{"formula": "amorphous InGaZnO4", "case": "O atom (bonded to 1 In, 1 Ga and 2 Zn; 3.19 Å from the defect) at interstitial H (charge -1; as a hydroxyl; nearest metals Ga at 2.4 Å, Ga at 2.5 Å, Zn at 2.8 Å, Ga at 2.9 Å and Ga at 3.1 Å)", "xc": "LAK on r2SCAN geometries", "remark": "such values missed their lab check; a learned potential made the glass; metals trap two of the electrons, and in HSE06 such forms are almost never as stable as charge +1", "¹⁷O quadrupole coupling constant (C_Q) [MHz]": 2.70}
{"formula": "H-covered Si(001)-2×1", "case": "reaction Si3H8(g) + H* → Si2H5* + SiH4(g) (exchange with a surface group; the molecule's Si atom gives one of its own H atoms to the leaving group, and takes the surface's) at a surface Si atom, in-plane supercell area 2.36 nm²", "xc": "ωB97M-V//r2SCAN+rVV10 with a CCSD(T) cluster correction", "remark": "not checked against measurements", "Ea from the adsorbed state [eV]": 1.77, "transition state energy with respect to the isolated reactants [eV]": 1.18, "reverse reaction barrier relative to the adsorbed product state [eV]": 1.87, "overall barrier height, largest energy difference between any state and a later, higher one, counting desorption [eV]": 1.77}
{"formula": "β-Si3N4(0001) with 6.0 NH2 and 6.0 NH per nm²", "case": "etch step (*N)2(*NH)SiF + HF(g) → (*N)2SiF2···*NH2 (HF adding across the Si-N back bond (to *NH); biaxially strained by +2%), 1.56 nm² cell", "xc": "r2SCAN+rVV10", "remark": "not checked against measurements", "adsorption energy E_ads before reaction (negative = exothermic) [eV]": -0.52, "E(product) − E(separated reactants) [eV]": 0.07, "E(product) − E(separated reactants) at the best site found [eV]": -0.02}
{"formula": "gas-phase reaction BiH2(NEtMe) → BiH + HNEtMe", "xc": "CCSD(T)//PBE0-D3(BJ)", "remark": "not checked against measurements; the products need a change of spin", "ΔH^‡(298 K), single step [kJ mol⁻¹]": 129.0}
{"formula": "a 6-atom Ir cluster on bare α-MoO3(010)", "case": "lowest flat-lying form", "xc": "r2SCAN+rVV10", "remark": "the flat form isn't level", "shortest intracluster Ir–Ir distance [Å]": 2.30, "shortest adsorbate–O(surface) distance [Å]": 1.89, "Q_Bader of the cluster [e]": 1.89, "Hirshfeld net spin population N↑ − N↓ of the cluster [Bohr magnetons]": 0.6, "E_adh, frozen free-cluster reference (positive = bound) [eV]": 8.73}
{"formula": "amorphous multicomponent oxide with In, Ga and Zn cations in a mole ratio of 4:2:3", "case": "96 O atoms, defect-free quenched configuration #6", "xc": "r2SCAN with semicore states", "remark": "such values missed their lab check; a learned potential made the glass", "mean absolute C_Q(¹⁷O) (all sites) [MHz]": 3.49, "mean absolute ¹⁷O quadrupolar coupling constant C_Q over the 46 sites coordinated by 3 metal atoms [MHz]": 4.69, "mean absolute ¹⁷O quadrupolar coupling constant C_Q over the 49 sites coordinated by 4 metal atoms [MHz]": 2.39}
{"formula": "hydroxylated m-HfO2(-111) with terminal and bridging OH coverages of 2.3 and 2.3 nm⁻²", "case": "surface O atom (bonded to 3 Hf, and to C of the adsorbate; 1.5 Å below the adsorbate-free surface's top heavy atom) beside intact adsorbed CO2, surface concentration Γ = 0.76 nm⁻²", "xc": "r2SCAN+rVV10", "remark": "at best metastable, as a reacted form is lower", "minimum bond distance r_min(O–Hf) [Å]": 2.23, "longest O-Hf bond distance [Å]": 2.35, "d(O–C_ads) [Å]": 1.37}
{"formula": "amorphous organosilica (SiCOH) with a quarter of its siloxane linkages replaced by Si-CH2-Si (represented by Si32C16O48H32)", "case": "reaction Si-O + HF → Si-F + H-O of one molecule with one Si-O bond, scission of one 1.62 Å bond chosen for its low-lying transition state, with 3 O and 1 C around the attacked silicon and 2 Si subtending 127° at the leaving oxygen", "xc": "transition-state theory on r2SCAN+rVV10", "remark": "not checked against measurements; the glass is a bond-switching model; the attacked bond doesn't fully break; no tunnelling or back reaction", "log10(A/s⁻¹) at 25 °C (ZPE term included in A)": 13.1, "log₁₀ k (k in s⁻¹, from the reactant complex, 400 °C)": 4.8, "common logarithm of the rate per bond in s⁻¹ at sorption equilibrium with 1 bar of gas at 400 °C": 2.3, "log10(A/s⁻¹) at 400 °C (ZPE term included in A)": 12.4, "log₁₀ k (k in s⁻¹, from the reactant complex, 900 °C)": 7.8, "common logarithm of the rate per bond in s⁻¹ at sorption equilibrium with 1 bar of gas at 900 °C": 3.7}
{"formula": "reaction Mo(PhEt)2* → Mo(cyclo[C(CHCH3)CHCHCHCHCH])(PhEt)* + H* on Mo(110) precovered with 4.6 O per nm²", "case": "1.75 nm² cell, PhEt: ethylbenzene", "xc": "optB88-vdW//rev-vdW-DF2", "remark": "the same calculation in rev-vdW-DF2 missed its lab check on clean surfaces' barriers; any barrier to entering the layer is left out", "energy of the activated complex relative to the reactant in the gas phase [eV]": -1.51}
{"formula": "adsorbed BH3 on clean CoSi2(111) with a Si–Co–Si triple layer as the outermost layer", "case": "coverage 0.91 × 10¹⁴ cm⁻², molecular state", "xc": "r2SCAN+rVV10", "minimum B-Co distance between adsorbate B and surface Co [Å]": 2.29, "minimum B-Si distance between adsorbate B and surface Si [Å]": 2.04, "minimum H-Co distance between adsorbate H and surface Co [Å]": 1.58, "maximum adsorption-induced B–H bond length change [Å]": 0.197}
{"formula": "gas-phase reaction ZrCp(NEtMe)3 → ZrCp(NEtMe)2 + NEtMe", "xc": "PBE0-D3(BJ)", "remark": "not checked against measurements", "DH_298 (bond dissociation enthalpy) [kJ mol⁻¹]": 326.0, "ΔS_rxn at 298 K and 1 bar [J/(mol K)]": 204}
{"formula": "CO on the unhydroxylated, clean rutile TiO2(110) slab", "case": "coverage 0.87 × 10¹⁴ cm⁻², molecular state", "xc": "RPBE-D3//r2SCAN+rVV10", "remark": "depends on the slab's thickness", "energy of adsorption, negative when adsorption is favorable [eV]": -0.40}